{"formula": "lanthanum hexaboride", "sg": "Pm3̄m", "xc": "LDA", "density of states within about 0.2 eV of the Fermi energy [states/eV per atom]": 0.115}
{"formula": "rhombohedral elemental antimony", "sg": "R3̄m", "xc": "r2SCAN", "remark": "doubtful", "density of states within about 0.2 eV of the Fermi energy [states/eV per atom]": 0.052}
{"formula": "VWCAs", "sg": "R3m", "xc": "r2SCAN+rVV10", "density of states within about 0.2 eV of the Fermi energy [states/eV per atom]": 0.561, "average electron speed at the Fermi level [10⁵ m/s]": 3.189}
{"formula": "Hf₂ZrTi₂N₅", "sg": "Imm2", "xc": "vdW-DF-cx", "density of states within about 0.2 eV of the Fermi energy [states/eV per atom]": 0.349}